r2SCAN+rVV10 run on NO adsorbed on the clean Ti(0001) surface, non-dissociative adsorption, θ = 0.84 nm⁻² (remark: the slab's magnetism is unchecked; the slab's magnetism is probably much exaggerated; at best metastable, as a reacted form is lower in r2SCAN+rVV10) finished: ΔΦ_ads = 0.10 eV, adsorbate magnetic moment, Hirshfeld spin analysis, magnitude = 0.03 μB
rev-vdW-DF2 run on acac adsorbed on Al/Ni-terminated NiAl(110) precovered with 12.8 Al per nm², 0.94 nm² cell, acac: acetylacetonate (remark: the surface itself rearranges) finished: work-function difference between the surface with and without the adsorbate = -0.87 eV, highest adsorbate normal-mode frequency (harmonic approximation) = 3059 cm^-1
r2SCAN+rVV10 run on MoO2Cl2 adsorbed on bare Al(111), coverage 0.91 per nm², intact (remark: partly dissociated, with a bond stretched by over 18%; at best metastable, as a reacted form is lower in r2SCAN+rVV10) finished: ΔΦ_ads = 0.61 eV
rev-vdW-DF2 run on Ti(N(CH3)2)4 adsorbed on Si-terminated C54-TiSi2(111) precovered with 17.6 Ti per nm², periodic surface cell of 1.82 square nanometres (remark: the program warned about an electronic state) finished: work-function difference between the surface with and without the adsorbate = -0.53 eV, highest adsorbate normal-mode frequency (harmonic approximation) = 3048 cm^-1